Simulation summary

LC-ωPBE-D3(BJ)/SMD//B3LYP-D4 predicts that HF-mediated Si–N bond cleavage in the Si(OH)3-NHSi(NH2)3 cluster model of SiN_x in water (3 extra explicit H2O, [etchant] = 1 M, associative pathway) (remark: this method missed its lab check) has a ΔG(separated reactants → reactant complex) at 25 °C of -17.4 kJ/mol, a Gibbs free energy change at 25 °C from the separated reactants to transition state 1 (Si-F bond-forming step) of 35.4 kJ/mol, a Gibbs free energy of the intermediate (adduct) relative to the separated reactants at 25 °C of -12.6 kJ/mol, a G(TS2) − G(separated reactants) for the Si–N bond-breaking step at 25 °C of -3.6 kJ/mol and a Gibbs free energy of the product complex relative to the separated reactants at 25 °C of -33.0 kJ/mol.